First-principles data

Formula, Symmetry, System, Method, Remark, Result
KBiS2, R-3m, "(11-20) surface, 10.4 Å film", PET-OMat-S (machine-learned potential), -, surface formation energy 0.4 J/m2
tetragonal BiOBr, P4/nmm, "neutral Br vacancy, 24-atom cell, from the pure elements", rSCAN, doubtful: it includes the strain energy of another functional's geometry, E_f 3.2 eV
molybdic anhydride, "P4/nmm, no. 129", -, PBE, -, ω_max(Γ) of the simulation cell 957.4 cm^-1
α-ScHO2, Pnma, "(010) surface, 6.5 Å film", PBE, -, height difference between the highest and lowest nuclei in the film 5.231 Å; shortest interatomic contact 0.995 Å
Sn4Au3InCu4, "P4mm, no. 99", "point defect Pd_{Au} (site 3 of 3), 1 out of 6", PBEsol, -, DOS near EF (about ±0.4 eV) 0.355 states/eV per atom
BiGa3O7, "R3m, no. 160", -, HSE06, -, calculated Eg 1.8 eV
MnPSe3, -, sheet, PBE, not the ground state, workfunction 4.9 eV
Zr4HfSe10, "R-3m, no. 166", -, PET-MAD-S 1.6 (machine-learned potential), -, volume 22 Å^3/atom